Calculated properties

formula; space group; theory; theoretical band gap [eV]
TlAu2I3; C2/m; r²SCAN+rVV10; 1.60